Within HSE06, interstitial O near the a-Al$_2$O$_3$/a-InGaZn$_4$O$_7$ interface (site in a-InGaZn$_4$O$_7$ at 2.5 Å from interface no. 2, coordinated by 3 In in the 0 state and by 3 In in the -2 state) (remark: one site in one model; a metastable level; the glass itself may hold the carrier; includes a wider rearrangement of the stack; not converged with the cell's size; this method missed its lab check; includes rebonding) is found to have an optical (vertical) transition level ε$_{opt}$(-1→-2) with respect to the valence band maximum of amorphous InGaZn$_4$O$_7$ of 3.24 eV, a relaxation energy after the vertical transition from charge -1 to -2 of 1.72 eV and a ΔQ = (Σ m$_i$ ΔR_i²)^½ between charge states -1 and -2 of 9.2 amu^½ Å.
Within HSE06, interstitial O near the a-HfO$_2$/a-InGaZn$_4$O$_7$ interface (3.1 Å into the amorphous InGaZn4O7 from interface 1, bonded to 1 Ga + 1 In + 2 Zn at charge 0, bonded to 1 Ga + 1 In + 2 Zn at charge -2) (remark: one site in one model; a metastable level; the glass itself may hold the carrier; includes a wider rearrangement of the stack; this method missed its lab check; includes rebonding) is found to have an optical (vertical) transition level ε$_{opt}$(-2→-1) with respect to the valence band maximum of amorphous InGaZn$_4$O$_7$ of 0.49 eV, a relaxation energy after the vertical transition from charge -2 to -1 of 1.15 eV and a ΔQ = (Σ m$_i$ ΔR_i²)^½ between charge states -1 and -2 of 7.1 amu^½ Å.